First-principles data

Q: What does r2SCAN+U give for Ca2MnTiO6 (I4/m) (remark: has imaginary modes)?
A: The largest imaginary phonon frequency is -95 cm⁻¹ and the maximum phonon frequency is 839 cm⁻¹.

Task: estimate the r2SCAN+U result for nickel tungstate (NiWO4) (P2_1/c) (remark: has imaginary modes).
Answer: largest imaginary phonon frequency -134 cm⁻¹ and maximum phonon frequency 917 cm⁻¹

Q: What does r2SCAN+rVV10 give for RuCu2O5 (P4mm) (remark: has imaginary modes)?
A: The largest imaginary phonon frequency is -19 cm⁻¹, the maximum phonon frequency is 1029 cm⁻¹ and the ω_LO,max at Γ is 1024 cm⁻¹.

Q: What does r2SCAN+U give for MnTi2P3O12 (R-3c) (remark: has imaginary modes)?
A: The largest imaginary phonon frequency is -278 cm⁻¹.

Q: What does r2SCAN give for Ti2Mg2SrO7 (Imm2) (remark: has imaginary modes)?
A: The largest imaginary phonon frequency is -133 cm⁻¹, the maximum phonon frequency is 854 cm⁻¹ and the ω_LO,max at Γ is 854 cm⁻¹.

Task: estimate the r2SCAN+U result for CaGeVO5 (C2/c) (remark: has imaginary modes).
Answer: largest imaginary phonon frequency -244 cm⁻¹ and maximum phonon frequency 885 cm⁻¹

Q: What does r2SCAN+U give for V3Zn2O8 (R-3m) (remark: has imaginary modes)?
A: The largest imaginary phonon frequency is -443 cm⁻¹, the maximum phonon frequency is 737 cm⁻¹ and the ω_LO,max at Γ is 725 cm⁻¹.

Q: What does r2SCAN+U give for VSnMgF6 (P-31c) (remark: has imaginary modes)?
A: The largest imaginary phonon frequency is -26 cm⁻¹, the maximum phonon frequency is 518 cm⁻¹ and the ω_LO,max at Γ is 518 cm⁻¹.

Task: estimate the r2SCAN result for NbGaCa2O6 (C2/m) (remark: has imaginary modes).
Answer: largest imaginary phonon frequency -117 cm⁻¹ and maximum phonon frequency 827 cm⁻¹

Q: What does r2SCAN give for lanthanum tantalate (LaTaO4) (Pbca) (remark: has imaginary modes)?
A: The largest imaginary phonon frequency is -89 cm⁻¹ and the maximum phonon frequency is 914 cm⁻¹.

Task: estimate the r2SCAN result for 4H-barium rhodate (P6_3/mmc) (remark: has imaginary modes).
Answer: largest imaginary phonon frequency -83 cm⁻¹

Task: estimate the r2SCAN result for Ir2TiSr6O12 (C2/m) (remark: has imaginary modes).
Answer: largest imaginary phonon frequency -81 cm⁻¹

Task: estimate the r2SCAN result for yttrium scandate (YScO3) (Imma) (remark: has imaginary modes).
Answer: largest imaginary phonon frequency -151 cm⁻¹, maximum phonon frequency 725 cm⁻¹ and ω_LO,max at Γ 725 cm⁻¹

Task: estimate the r2SCAN result for Heusler CuAuZn2 (Fm-3m) (remark: has imaginary modes).
Answer: largest imaginary phonon frequency -22 cm⁻¹ and maximum phonon frequency 196 cm⁻¹

Q: What does r2SCAN give for Tl2PdF5 (P4/mmm) (remark: has imaginary modes)?
A: The largest imaginary phonon frequency is -9 cm⁻¹, the maximum phonon frequency is 560 cm⁻¹ and the ω_LO,max at Γ is 555 cm⁻¹.

Task: estimate the r2SCAN result for RhSc6Te2 (P-62m) (remark: has imaginary modes).
Answer: largest imaginary phonon frequency -58 cm⁻¹ and maximum phonon frequency 262 cm⁻¹

Q: What does r2SCAN give for ReLaRb2N4 (I-4) (remark: has imaginary modes)?
A: The largest imaginary phonon frequency is -70 cm⁻¹ and the maximum phonon frequency is 973 cm⁻¹.

Q: What does r2SCAN+U give for NiNaRb2F6 (I4/mmm) (remark: has imaginary modes)?
A: The largest imaginary phonon frequency is -71 cm⁻¹, the maximum phonon frequency is 647 cm⁻¹ and the ω_LO,max at Γ is 647 cm⁻¹.

Q: What does r2SCAN give for Ti4Pd3CaO12 (Im-3) (remark: has imaginary modes)?
A: The largest imaginary phonon frequency is -95 cm⁻¹ and the maximum phonon frequency is 726 cm⁻¹.

Q: What does r2SCAN give for Mg2Ti3O8 (P63mc) (remark: has imaginary modes)?
A: The largest imaginary phonon frequency is -84 cm⁻¹, the maximum phonon frequency is 767 cm⁻¹ and the ω_LO,max at Γ is 767 cm⁻¹.

Task: estimate the r2SCAN+U result for FrU(PO4)2 (P-3m1) (remark: has imaginary modes).
Answer: largest imaginary phonon frequency -63 cm⁻¹ and maximum phonon frequency 1265 cm⁻¹

Task: estimate the r2SCAN result for SrGeAs2O8 (C2/m) (remark: has imaginary modes).
Answer: largest imaginary phonon frequency -50 cm⁻¹, maximum phonon frequency 965 cm⁻¹ and ω_LO,max at Γ 965 cm⁻¹

Q: What does r2SCAN+rVV10 give for Bi2SrO4 (R-3m) (remark: has imaginary modes)?
A: The largest imaginary phonon frequency is -67 cm⁻¹ and the maximum phonon frequency is 697 cm⁻¹.

Task: estimate the r2SCAN result for Ga2Ge2O7 (C2/m) (remark: has imaginary modes).
Answer: largest imaginary phonon frequency -70 cm⁻¹, maximum phonon frequency 1134 cm⁻¹ and ω_LO,max at Γ 1133 cm⁻¹